We ran r²SCAN on YbCuSb (P6₃/mmc) and found that its plasma frequency ωp is 2.02 eV, its RMS Fermi velocity is 4.07 ×10⁵ m/s, its ρ·λ is 54.5 ×10⁻¹⁶ Ω m², its min. plasma freq. is 1.03 eV, its maximum plasma frequency is 2.37 eV and its ρλ along the most favorable axis is 41.9 ×10⁻¹⁶ Ω m².
When W₂MoAl₄Ge₂ (C2) is calculated with r²SCAN, the plasma frequency ωp is 2.68 eV, the RMS Fermi velocity is 3.83 ×10⁵ m/s, the ρ·λ is 29.2 ×10⁻¹⁶ Ω m², the min. plasma freq. is 2.14 eV, the maximum plasma frequency is 3.25 eV and the ρλ along the most favorable axis is 20.9 ×10⁻¹⁶ Ω m².
We ran r²SCAN on NbRh (Pmma) and found that its plasma frequency ωp is 5.43 eV, its RMS Fermi velocity is 4.66 ×10⁵ m/s, its ρ·λ is 8.26 ×10⁻¹⁶ Ω m², its min. plasma freq. is 4.32 eV, its maximum plasma frequency is 5.96 eV and its ρλ along the most favorable axis is 6.70 ×10⁻¹⁶ Ω m².
We ran r²SCAN on Nb₃Ni₃C (Fd3̄m) and found that its plasma frequency ωp is 2.73 eV, its RMS Fermi velocity is 2.02 ×10⁵ m/s, its ρ·λ is 14.3 ×10⁻¹⁶ Ω m² and its current spin polarisation P is 25 %.
When La₂YBi₃ (I4/mmm) is calculated with r2SCAN+rVV10, the plasma frequency ωp is 1.34 eV, the RMS Fermi velocity is 4.94 ×10⁵ m/s, the ρ·λ is 139 ×10⁻¹⁶ Ω m², the min. plasma freq. is 1.31 eV, the maximum plasma frequency is 1.41 eV and the ρλ along the most favorable axis is 125 ×10⁻¹⁶ Ω m².
We ran r²SCAN on Ni₅Pt (P6̄2m) and found that its plasma frequency ωp is 5.61 eV, its RMS Fermi velocity is 3.14 ×10⁵ m/s, its ρ·λ is 6.93 ×10⁻¹⁶ Ω m², its min. plasma freq. is 5.42 eV, its maximum plasma frequency is 5.70 eV and its ρλ along the most favorable axis is 6.22 ×10⁻¹⁶ Ω m².
We ran r²SCAN on BaAu₃Sn (P4/nmm) and found that its plasma frequency ωp is 4.62 eV, its RMS Fermi velocity is 6.73 ×10⁵ m/s, its ρ·λ is 17.4 ×10⁻¹⁶ Ω m², its min. plasma freq. is 4.16 eV, its maximum plasma frequency is 5.43 eV and its ρλ along the most favorable axis is 14.1 ×10⁻¹⁶ Ω m².
When AgAu₅Zn₃ (P6₃/mcm) is calculated with r²SCAN, the plasma frequency ωp is 7.79 eV, the RMS Fermi velocity is 11.9 ×10⁵ m/s, the ρ·λ is 10.1 ×10⁻¹⁶ Ω m², the min. plasma freq. is 7.24 eV, the maximum plasma frequency is 8.05 eV and the ρλ along the most favorable axis is 9.89 ×10⁻¹⁶ Ω m².